DFT results

Formula	Space group	System	Method	Mean transverse strain [%]
Mo$_3$S$_8$Ta	No. 187	+3% axial strain in the [0001] direction	r²SCAN+D3(BJ)	-0.076
C$_5$Si$_3$Ti$_2$	No. 160	+1.6% axial strain in the [1$\bar{1}$00] direction	DFT (r2SCAN)	-0.332
NiAs-type PtSn	P63/mmc	+2% uniaxial strain along [1-100]	DFT (PBEsol)	-0.793
3R-tungsten disulphide	-	+1.6% axial strain in the [11$\bar{2}$0] direction	PBE+D3(BJ)	-0.332
AsB$_2$Sb	No. 160	-1% axial strain in the [0001] direction	DFT (PBEsol)	0.129
PdNiIn3	P3m1	+1.5% uniaxial strain along [0001]	DFT (PBEsol)	-0.397
IrCoAl2	P4/mmm	+2% uniaxial strain along [110]	DFT (PBEsol)	-0.448
Al$_4$S$_2$SeTe	No. 156	-1.5% axial strain in the [1$\bar{1}$00] direction	PBE+D3(BJ)	0.340
AlGaInP$_3$	No. 156	-1.5% axial strain in the [1$\bar{1}$00] direction	DFT (PBE)	0.373
La2Y2Lu2O9	P3m1	-2.4% uniaxial strain along [0001]	DFT (r2SCAN)	0.645
S$_2$Se$_2$TaW	No. 156	-1.5% axial strain in the [11$\bar{2}$0] direction	PBE+D3(BJ)	0.261
ferroelectric lithium tantalate	-	+2% axial strain in the [11$\bar{2}$0] direction	DFT (PBEsol)	-0.374
CuGe$_2$O$_5$Sn	No. 156	-0.75% axial strain in the [1$\bar{1}$00] direction	rev-vdW-DF2	0.300
hexagonal-diamond germanium	-	+2% axial strain in the [11$\bar{2}$0] direction	DFT (PBE)	-0.330
ordered Ge$_{0.75}$Si$_{0.25}$	No. 115	-1% axial strain in the [001] direction	DFT (PBE)	0.269
β-lithium aluminium hydride	-	+2% axial strain in the [001] direction	DFT (PBEsol)	-0.248